First-principles data

formula	space group	functional	shortest P–O bond length [angstrom]	shortest W–O bond length [angstrom]	shortest Er–O bond length [angstrom]	shortest Na–O bond length [angstrom]
Na$_2$ErWO$_4$(PO$_4$)	Ibca, orthorhombic	DFT-r2SCAN	1.53	1.77	2.24	2.27